{"formula": "aqueous-phase hydrolysis of the Ti-O linkage by water in the TiF₃-OTi(OH)₃ cluster representing TiO₂", "case": "hydrolyzed in pure water, 3 more waters included explicitly", "xc": "ωB97M-V/C-PCM//B3LYP-D4", "remark": "this method missed its lab check; includes the metal's uptake of water; the metal may hold too few waters; forms with a further bridge, which can be much lower, were left out", "Gibbs energy of the reactant complex relative to the separated reactants (25 °C) [kJ/mol]": -51.2, "Gibbs energy of the transition state relative to the separated reactants (Ti-O breaks, 25 °C) [kJ/mol]": 12.8, "Gibbs energy of the product complex relative to the separated reactants (25 °C) [kJ/mol]": 4.9}
{"formula": "the aqueous oxidation of the Si-H bond of Si(OH)3-H by HO2⁻", "case": "3 further explicit waters, etchant at 1 mol/L, multistep oxidation", "xc": "ωB97M-V/C-PCM//B3LYP-D4", "remark": "this method missed its lab check", "Gibbs energy of the reactant complex relative to the separated reactants (25 °C) [kJ/mol]": -16.3, "Gibbs energy of the first transition state relative to the separated reactants (Si-O forms, 25 °C) [kJ/mol]": 13.3, "Gibbs energy of the intermediate relative to the separated reactants (adduct, 25 °C) [kJ/mol]": -2.6, "Gibbs energy of the product complex relative to the separated reactants (25 °C) [kJ/mol]": -453.9}
{"formula": "the aqueous cleavage of the Si-Si bond of Si(SiH3)F2-SiH3 (a cluster model of silicon) by HF2⁻", "case": "3 further explicit waters, etchant at 1 mol/L, associative path", "xc": "ωB97M-V/C-PCM//B3LYP-D4", "remark": "this method missed its lab check", "Gibbs energy of the reactant complex relative to the separated reactants (25 °C) [kJ/mol]": 14.7, "Gibbs energy of the first intermediate relative to the separated reactants (adduct, 25 °C) [kJ/mol]": 1.5, "Gibbs energy of the second transition state relative to the separated reactants (Si-F forms and H transfer, 25 °C) [kJ/mol]": 36.3, "Gibbs energy of the second intermediate relative to the separated reactants (adduct, 25 °C) [kJ/mol]": 31.0, "Gibbs energy of the third transition state relative to the separated reactants (Si-Si breaks, 25 °C) [kJ/mol]": 66.1, "Gibbs energy of the third intermediate relative to the separated reactants (with the bond broken and a new group on the center, 25 °C) [kJ/mol]": 34.7}
{"formula": "the aqueous cleavage of the Si-Br bond of Si(SiH3)3-Br (a cluster model of silicon after a halogen's etch) by HO2⁻ (keeping its O-O bond)", "case": "3 further explicit waters, etchant at 1 mol/L, associative path", "xc": "PBE0-D3(BJ)/SMD//B3LYP-D4", "remark": "this method missed its lab check", "Gibbs energy of the reactant complex relative to the separated reactants (25 °C) [kJ/mol]": 36.1, "Gibbs energy of the intermediate relative to the separated reactants (adduct, 25 °C) [kJ/mol]": 6.3, "Gibbs energy of the second transition state relative to the separated reactants (Si-Br breaks and H transfer, 25 °C) [kJ/mol]": 9.1, "Gibbs energy of the product complex relative to the separated reactants (25 °C) [kJ/mol]": -61.4}
{"formula": "aqueous-phase reaction of NH₃ with Si(SiH₃)F₂-SiH₃ (Si cluster model) that breaks the Si-Si bond", "case": "associative attack at 1 molar etchant, with 3 more water molecules included explicitly", "xc": "PBE0-D3(BJ)/SMD//B3LYP-D4", "remark": "this method missed its lab check", "Gibbs energy of the reactant complex relative to the separated reactants (25 °C) [kJ/mol]": 29.1, "Gibbs energy of the first transition state relative to the separated reactants (Si-N forms and Si-O forms, 25 °C) [kJ/mol]": 69.3, "Gibbs energy of the first intermediate relative to the separated reactants (adduct, 25 °C) [kJ/mol]": 40.5, "Gibbs energy of the second transition state relative to the separated reactants (Si-Si breaks, 25 °C) [kJ/mol]": 92.5, "Gibbs energy of the second intermediate relative to the separated reactants (with the bond broken and a new group on the center, 25 °C) [kJ/mol]": 84.7, "Gibbs energy of the product complex relative to the separated reactants (25 °C) [kJ/mol]": -83.8}
{"formula": "aqueous cleavage of the Si-O bond of Si(OSiH3)2(CH3)-OSiH3 (a cluster model of a low-k organosilicate) by water (helped by NH4⁺)", "case": "associative attack at 1 molar etchant, with 3 more water molecules included explicitly", "xc": "r2SCAN-D4/SMD//B3LYP-D4", "remark": "this method missed its lab check", "Gibbs energy of the reactant complex relative to the separated reactants (25 °C) [kJ/mol]": 31.0, "Gibbs energy of the first transition state relative to the separated reactants (Si-O forms and 2 H transfers, 25 °C) [kJ/mol]": 104.5, "Gibbs energy of the intermediate relative to the separated reactants (adduct, 25 °C) [kJ/mol]": 94.4, "Gibbs energy of the product complex relative to the separated reactants (25 °C) [kJ/mol]": 35.0}
{"formula": "aqueous Si-N bond rupture in the Si(OSiH₃)₂(OH)-NHSiH₃ cluster model of Si oxynitride with H₃PO₄ as the etching species", "case": "associative attack at 1 molar etchant, with 3 more water molecules included explicitly", "xc": "r2SCAN-D4/SMD//B3LYP-D4", "remark": "this method missed its lab check", "Gibbs energy of the reactant complex relative to the separated reactants (25 °C) [kJ/mol]": 21.4, "Gibbs energy of the first transition state relative to the separated reactants (Si-O forms, 25 °C) [kJ/mol]": 38.4, "Gibbs energy of the intermediate relative to the separated reactants (adduct, 25 °C) [kJ/mol]": 7.3, "Gibbs energy of the second transition state relative to the separated reactants (Si-N breaks, 25 °C) [kJ/mol]": 13.6, "Gibbs energy of the product complex relative to the separated reactants (25 °C) [kJ/mol]": -39.4}
{"formula": "attack of aqueous F⁻ that breaks the Si–Si bond of the SiGe cluster model Si(GeH₃)(SiH₃)(OH)-SiH₃", "case": "associative attack at 1 molar etchant, with 3 more water molecules included explicitly", "xc": "r2SCAN-D4/SMD//B3LYP-D4", "remark": "this method missed its lab check", "Gibbs energy of the reactant complex relative to the separated reactants (25 °C) [kJ/mol]": 12.7, "Gibbs energy of the first transition state relative to the separated reactants (Si-F forms, 25 °C) [kJ/mol]": 46.7, "Gibbs energy of the first intermediate relative to the separated reactants (adduct, 25 °C) [kJ/mol]": 23.5, "Gibbs energy of the second transition state relative to the separated reactants (Si-Si breaks, 25 °C) [kJ/mol]": 69.3, "Gibbs energy of the second intermediate relative to the separated reactants (with the bond broken and a new group on the center, 25 °C) [kJ/mol]": 53.4, "Gibbs energy of the product complex relative to the separated reactants (25 °C) [kJ/mol]": -56.0}
{"formula": "oxidation of the Si-Si bond in the silicon cluster model Si(OH)₃-SiH₃ by H₂O₂ in aqueous solution", "case": "1 further explicit water, etchant at 1 mol/L, multistep oxidation", "xc": "LC-ωPBE-D3(BJ)/SMD//B3LYP-D4", "remark": "this method missed its lab check", "Gibbs energy of the reactant complex relative to the separated reactants (25 °C) [kJ/mol]": 27.2, "Gibbs energy of the first transition state relative to the separated reactants (Si-O forms and 2 H transfers, 25 °C) [kJ/mol]": 113.6, "Gibbs energy of the intermediate relative to the separated reactants (adduct, 25 °C) [kJ/mol]": 60.6, "Gibbs energy of the second transition state relative to the separated reactants (Si-O forms, Si-Si breaks, O-O breaks and H transfer, 25 °C) [kJ/mol]": 117.3, "Gibbs energy of the product complex relative to the separated reactants (25 °C) [kJ/mol]": -519.9}
{"formula": "aqueous cleavage of the Ga-O bond of Ga(OH)2(H2O)-OIn(OH)2(H2O) (a cluster model of an oxide of In, Ga, Zn or Sn, such as IGZO or ITO) by HF with H3O⁺", "case": "3 additional explicit water molecules, 1 M preassociated etchant, incoming ligand binds to the metal first", "xc": "ωB97M-V/C-PCM//B3LYP-D4", "remark": "this method missed its lab check; includes the metal's uptake of water; the metal may hold too few waters; forms with a further bridge, which can be much lower, were left out", "Gibbs energy of the reactant complex relative to the separated reactants (25 °C) [kJ/mol]": -113.2, "Gibbs energy of the first transition state relative to the separated reactants (Ga-F forms, 25 °C) [kJ/mol]": -56.2, "Gibbs energy of the first intermediate relative to the separated reactants (with the bond whole and a new group other than water on the metal, 25 °C) [kJ/mol]": -138.7, "Gibbs energy of the second transition state relative to the separated reactants (H transfer, 25 °C) [kJ/mol]": -73.7, "Gibbs energy of the second intermediate relative to the separated reactants (with the bond whole and a new group other than water on the metal, 25 °C) [kJ/mol]": -74.5, "Gibbs energy of the product complex relative to the separated reactants (25 °C) [kJ/mol]": -86.3}
{"formula": "the aqueous cleavage of the Si-C bond of Si(CH2SiH3)(OH)2-CH2SiH3 (a cluster model of SiC or SiCO) by OH⁻", "case": "3 further explicit waters, etchant at 1 mol/L, associative path", "xc": "r2SCAN-D4/SMD//B3LYP-D4", "remark": "this method missed its lab check", "Gibbs energy of the reactant complex relative to the separated reactants (25 °C) [kJ/mol]": -13.4, "Gibbs energy of the first transition state relative to the separated reactants (Si-O forms, 25 °C) [kJ/mol]": 52.7, "Gibbs energy of the intermediate relative to the separated reactants (adduct, 25 °C) [kJ/mol]": 41.9, "Gibbs energy of the second transition state relative to the separated reactants (Si-C breaks and H transfer, 25 °C) [kJ/mol]": 101.0, "Gibbs energy of the product complex relative to the separated reactants (25 °C) [kJ/mol]": -93.2}
{"formula": "the aqueous cleavage of the Y-O bond of Y(OH)F(H2O)-OY(OH)2(H2O) (a cluster model of Y2O3) by OH⁻", "case": "3 further explicit waters, etchant at 1 mol/L, hydrolysis", "xc": "PBE0-D3(BJ)/SMD//B3LYP-D4", "remark": "this method missed its lab check; includes the metal's uptake of water; the metal may hold too few waters; forms with a further bridge, which can be much lower, were left out", "Gibbs energy of the reactant complex relative to the separated reactants (25 °C) [kJ/mol]": -68.8, "Gibbs energy of the transition state relative to the separated reactants (Y-O breaks, 25 °C) [kJ/mol]": -37.1, "Gibbs energy of the product complex relative to the separated reactants (25 °C) [kJ/mol]": -42.4}